HSE06 run on rutile GeO2, Si_{Ge}-V_{O} pair, charge +1, spin 1/2, about C2v symmetry, nucleus: Ge with 6 O at 1.87 to 1.91 Å, 3.42 Å from the atom with the most spin, mean of 4 alike (remark: this charge is never the stable one) finished: CQ(⁷³Ge) = 17.5 MHz, η_EFG = 0.55, spin density integrated over the atom's Voronoi cell = 0.004 electrons, s-projected spin magnetization within the atom's PAW sphere = 0.003 electrons, local p-channel spin population (PAW-sphere projection) = 0.002 electrons, integrated d spin density inside the atomic PAW sphere = 0.001 electrons